{"compound": "n = 2 Ruddlesden–Popper O7Sr3Ti2", "system": "substitutional La impurity at the Sr site (LaSr) (12-fold site), 1 in 6", "method": "DFT-LDA", "remark": "doubtful: the moment doesn't fit the electron count, so bands are partly filled on this k-mesh", "net spin moment of the cell [μB]": 0.502, "largest spin moment on one atom [μB]": 0.107}